Simulation summary

Q: What does hybrid DFT (HSE06) give for W_Ga with added H near the a-SiO2/a-InGaZnO4 interface (distance from interface 1 into the amorphous InGaZnO4: 0.3 Å) (remark: one site in one model; one charge is only metastable; the glass itself may hold the carrier; the passivant doesn't stay bonded at the defect; includes a wider rearrangement of the stack; its depth differs with its charge; not checked against measurements)?
A: The thermodynamic transition level ε(+2/+1) relative to the valence band maximum of amorphous InGaZnO4 is 3.60 eV and the thermodynamic transition level ε(+2/0) relative to the valence band maximum of amorphous InGaZnO4 is 3.57 eV.

Q: What does hybrid DFT (HSE06) give for Al on Ga's site near the interface of amorphous HfO2 on amorphous InGaZnO4 (2.9 Å into the amorphous InGaZnO4 from interface 1) (remark: one site in one model; a metastable level; the glass itself may hold the carrier; this method missed its lab check)?
A: The thermodynamic transition level ε(+1/0) relative to the valence band maximum of amorphous InGaZnO4 is 0.98 eV.

Q: What does TASK give for interstitial O atom in the vicinity of the a-Al2O3/a-InGaZnO4 interface (depth of 0.9 Å in amorphous Al2O3 from interface 2, 2 O neighbor(s) in charge state +2, 3 Al neighbor(s) in charge state -2) (remark: one site in one model; the glass itself may hold the carrier; not converged with the cell's size; its depth differs with its charge; the same calculation in HSE06 missed its lab check)?
A: The thermodynamic transition level ε(+1/0) relative to the valence band maximum of amorphous InGaZnO4 is 0.51 eV.